DFT results

crystal & space group & system & theory & remark & result \\
\hline
In-Zn-O in the amorphous phase (In:Zn at. ratio 1:3) & - & O atom (bonded to 1 In and 3 Zn; 2.91 Å from the defect) (the higher in coupling of 2 such) at an O vacancy holding two H (charge 0; as two H on metals; the missing O was bonded to 4 Zn; nearest metals Zn at 1.7 Å, Zn at 2.0 Å, Zn at 2.5 Å, Zn at 3.1 Å and Zn at 3.4 Å) & LAK on r2SCAN geometries & such values missed their lab check; a learned potential made the glass; includes a lasting rearrangement of the glass & quadrupole coupling C_Q of ¹⁷O 2.09 MHz \\
amorphous In-Ga-Zn-O (In:Ga:Zn = 3:1:1) & - & In atom (bonded to 4 O; to 5 O without the defect; 2.55 Å from the defect) at an O vacancy (charge 0; the missing O was bonded to 2 In and 2 Zn; nearest metals Zn at 1.6 Å, Zn at 1.8 Å, In at 1.8 Å, In at 2.5 Å and Zn at 3.7 Å) & r2SCAN meta-GGA & not checked against measurements; a learned potential made the glass; with the core hole its sign may differ & initial-state In 1s binding-energy shift (relative to its element's mean in the defect-free film) 0.16 eV; initial-state In 1s binding-energy shift (relative to the same atom without the defect) 0.25 eV \\
periclase (MgO) & - & Ga-for-Mg substitution, net charge +1 e & HSE06 (partly with r2SCAN force constants) + T-matrix & not checked against measurements; the defect's scattering is probably a little low; a charged defect's resonance can depend on the cell's size & lowest resonant phonon-scattering frequency (sharp or broad, from the scattering phase shifts) 6.1 THz \\
the reaction CF3CHCHC(CF3)O* → CF3CCHC(CF3)O* + H* on Al/Cu-terminated θ-CuAl2(101) & - & - & RPBE//rev-vdW-DF2 & not checked against measurements; the surface itself rearranges & reaction energy (each species adsorbed separately) 0.44 eV \\
4H-CSi & P6$_{3}$mc & complex of a P-for-C substitution and a Mg-for-Si substitution, 4H, Q = +2, total spin S = 3/2, k-site C and k-site Si, approximate C_3v site symmetry & HSE06 hybrid DFT & such values missed their lab check; not corrected for spin contamination & zero-field splitting D (spin-spin part only) 604 MHz; size of the zero-field splitting E (spin-spin part only) 0.00 MHz \\
amorphous In-Ga-Zn oxide (In:Ga:Zn = 5:1:3) & - & In atom (bonded to 5 O; 3.26 Å from the defect) at interstitial H (charge +1; as a hydroxyl; nearest metals Zn at 2.3 Å, Zn at 2.4 Å, Zn at 2.6 Å, In at 2.8 Å and Zn at 3.0 Å) & LAK on r2SCAN geometries & such values missed their lab check, which had only other elements; a learned potential made the glass & quadrupole coupling C_Q of ¹¹⁵In -217 MHz \\
the reaction Ru(cymene)(tmm)* → Ru(tmm)* + cymene* on Ru(0001) precovered with 7.5 NH per nm² & - & 1.59 nm² cell, cymene: p-cymene, tmm: trimethylenemethane & optB88-vdW//rev-vdW-DF2 & the same calculation in rev-vdW-DF2 missed its lab check on clean surfaces' barriers; the layer has a lower arrangement that the search missed; the path may rise further; only an estimate, as no saddle converged & activation barrier from the adsorbed reactant 0.75 eV; energy of the transition state relative to the gas-phase reactant -0.46 eV \\
perovskite-type CaTiO$_{3}$/CaZrO$_{3}$ superlattice with (111) interfaces & - & 3/1 cation-plane sequence, zero-stress P21/c structure, pseudocubic axis convention a ≤ b ≤ c & DFT (PBEsol) & the same calculation in PBEsol on the r2SCAN+rVV10 structure missed its lab check & optical permittivity along a 5.80; optical permittivity along b 5.82; optical permittivity along c 5.82 \\